Computed values

r2SCAN on HSE06 geometries predicts that substitutional Fe on the Ge site in rutile germanium(IV) oxide (charge +1, spin 3/2, about D2h symmetry, nucleus: Ge with 6 O at 1.87 to 1.97 Å, 3.47 Å from the atom with the most spin, mean of 4 alike) (remark: the sign means little, as η is near 1) has a quadrupole coupling eQVzz/h of ⁷³Ge of -20.4 MHz.